| Compound | System | Method | Remark | log₁₀(D / cm² s⁻¹) in charge state +1 at 100 °C | log₁₀(D / cm² s⁻¹) in charge state +1 at 200 °C | log₁₀(D / cm² s⁻¹) in charge state +1 at 300 °C | log₁₀(D / cm² s⁻¹) in charge state +1 at 400 °C |
|---|---|---|---|---|---|---|---|
| H interstitial in an amorphous Sn-Zn mixed oxide (Sn:Zn = 1:2 by moles of metal) | model 3 (154 atoms/cell) | DD-PBE0 + transition-state theory with r²SCAN prefactors | a learned potential made the glass; the activation energy is too high, to judge by measurements on In-Ga-Zn oxides | -17.6 | -14.1 | -11.9 | -10.4 |